DFT results

a-C:H (36% H) containing one added Li atom, net charge +1, Fermi energy at midgap, cell average over ground-state sites by r²SCAN (remark: not checked against measurements; the glass is a bond-switching model) => formation energy with μ_Li = E(bulk Li) -0.02 eV, solution energy relative to a free lithium atom -1.59 eV
cubic RuAl (Pm-3m), B at a vacancy trap on the Ru sublattice, B next to 7 Ru and 1 Al, one Al atom moved from its own site to a site of Ru, including the vacancy's formation, B taken from α-rhombohedral B, removed Ru referred to the pure element by RPBE on rescaled r²SCAN geometries (remark: not checked against measurements) => heat of solution without zero-point correction 1.83 eV
Al interstitial in a-TeO2, net charge +3, Fermi energy at midgap, cell average over ground-state sites by HSE06 on r²SCAN geometries (remark: not checked against measurements; a learned potential made the glass) => solution energy relative to a free aluminum atom -9.05 eV
tetragonal TiAl3 (I4/mmm), Ru_Al, most favorable crystallographically distinct site by RPBE on r²SCAN geometries (remark: not checked against measurements) => defect formation energy of dissolved Ru, chemical potentials fixed by bulk Ru and bulk Al 0.31 eV
tetragonal MoSi2 (I4/mmm), Cu_Si by optB86b-vdW on r²SCAN geometries (remark: not checked against measurements; may not be converged with the cell's size) => defect formation energy of dissolved Cu, chemical potentials fixed by bulk Cu and bulk Si 1.32 eV
amorphous phase of Si2N2O, one H2 molecule, deepest energy well in a single cell, centered 2.73 Å from the closest atom of the undisturbed matrix, with a closest contact of 2.57 Å between H and O by PBE0-D3(BJ) on r²SCAN+rVV10 geometries (remark: not checked against measurements; a learned potential made the glass) => gas insertion energy E_ins (w.r.t. the free gas, negative for binding) -0.14 eV
sp²-bonded amorphous BN, one NH3 molecule, deepest energy well in a single cell, centered 2.03 Å from the closest atom of the undisturbed matrix, with a closest contact of 1.53 Å between N and B by r²SCAN+rVV10 (remark: not checked against measurements; the glass is a bond-switching model; bonds of the glass change; for the intact gas, which may also react with the glass) => gas insertion energy E_ins (w.r.t. the free gas, negative for binding) -2.88 eV, zero-point energy correction to the solution energy 0.18 eV
low-k organosilicate glass (SiCOH) with a 2:3 CH3:Si ratio (Si27C18O45H54 supercell), one NO molecule, deepest energy well in a single cell, centered 3.09 Å from the closest atom of the undisturbed matrix, with a closest contact of 2.63 Å between O and H by r²SCAN+rVV10 (remark: not checked against measurements; the glass is a bond-switching model; the search can miss sites where the gas takes an electron or reacts) => gas insertion energy E_ins (w.r.t. the free gas, negative for binding) -0.34 eV, zero-point energy correction to the solution energy 0.03 eV
cubic TiC (Fm-3m), Mg_Ti by RPBE on r²SCAN geometries (remark: not checked against measurements) => defect formation energy of dissolved Mg, chemical potentials fixed by bulk Mg and bulk Ti 4.48 eV
amorphous silicon oxycarbide with 9% C and without H, containing one interstitial Ga atom, net charge +3, Fermi energy at midgap, cell average over ground-state sites by HSE06 on r²SCAN geometries (remark: not checked against measurements; the glass is a bond-switching model) => solution energy relative to a free gallium atom 2.84 eV
extra Bi atom in fluorosilicate glass (SiOF) with 7% F, net charge +3, Fermi energy at midgap, cell average over ground-state sites by PBEsol on r²SCAN geometries (remark: not checked against measurements; the glass is a bond-switching model) => formation energy with μ_Bi = E(bulk Bi) 7.27 eV, solution energy relative to a free bismuth atom 4.36 eV
amorphous carbon-doped silicon oxide (SiCOH) with a methyl/Si molar ratio of one third (represented by Si30C10O55H30), one HCl molecule, deepest energy well in a single cell, centered 2.93 Å from the closest atom of the undisturbed matrix, with a closest contact of 1.93 Å between H and O by PBE0-D3(BJ) on r²SCAN+rVV10 geometries (remark: not checked against measurements; the glass is a bond-switching model) => gas insertion energy E_ins (w.r.t. the free gas, negative for binding) -0.44 eV